DFT results

compound & space group & case & method & remark & result \\
\hline
clean C54-TiSi₂(001) slab & - & surface Ti atom (bonded to 8 Si, and to Cl of the adsorbate; 0.1 Å above the adsorbate-free surface's top heavy atom; one of 2 alike) beside reacted Cl2 (split into 2 × Cl (on Ti)), coverage = 0.64/nm2 & r2SCAN on r2SCAN+rVV10 geometries & the thin slab distorts; the surface is metastable, as it has a lower form; other products may be lower & atoms-in-molecules (AIM) charge on Ti in the ground state 1.40 e; final-state Bader charge of Ti, including the core-hole charge 0.99 e \\
bare platinum(111) & - & reaction MoOF4 → MoOF3* + F*, simulation cell cross-section 1.07 nm² & optB88-vdW//r2SCAN+rVV10 & not checked against measurements; its electronic state is in doubt; the product is barely a minimum & energy change of reaction from isolated reactants to adsorbed products 0.35 eV \\
tetragonal Au₂Be & No. 139 & - & DFT-HSE06 & not checked against measurements & areal ballistic conductance for transport normal to the (001) plane 0.842 ×10¹⁵ S/m²; areal ballistic conductance for transport normal to the (100) plane 0.876 ×10¹⁵ S/m²; areal ballistic conductance for transport normal to the (110) plane 0.850 ×10¹⁵ S/m²; areal ballistic conductance for transport normal to the (101) plane 0.866 ×10¹⁵ S/m²; areal ballistic conductance for transport normal to the (111) plane 0.866 ×10¹⁵ S/m²; average Sharvin conductance per unit area over all plane orientations 0.871 ×10¹⁵ S/m² \\
model structure 2 for the GeO₂-on-Ge(001) system & - & Ge atom (bonded to 1 H at 1.52 Å, 2 O at 1.76 to 1.77 Å and 1 Ge at 2.45 Å; 1.1 Å into the amorphous GeO2 from the interface) in a stack & r2SCAN ΔSCF on HSE06 geometries & atoms' shifts narrowly missed their lab check; one small model of the interface; includes this model's interface dipole & germanium 2p binding energy minus its average over the interior of the Ge layer 0.86 eV \\
the gas-phase dissociation InMe2(NH3)⁺ → InMe(NH3) + CH3⁺ & - & - & ωB97M-V//ωB97X-D3(BJ) & not checked against measurements & ΔE_diss(0 K) 6.01 eV \\
CuAl2 & I4/mcm & interstitial C, most stable site, C next to 4 Al & DFT-r2SCAN & rough, from a coarse k-mesh & Ω_rel 7.6 Å^3 \\
gas-phase ion-pair formation e⁻ + VO(OiPr)2 → VO(OiPr)⁻ + OiPr⁺ (rearranged) + e⁻ & - & - & ωB97M-V//ωB97X-D3(BJ) & not checked against measurements & minimum energy thermochemically required for the reaction at 0 K 8.54 eV \\
amorphous Al2O3 with 7.2 OH per nm² & - & (dimethylamino)trimethylsilane adsorbed, 1.11 nm² cell & HSE06-D3(BJ)//r2SCAN+rVV10 & not checked against measurements; one patch of a glass that a learned potential made; the slab has a lower form & molecular ΔE_ads (negative for binding) -1.15 eV \\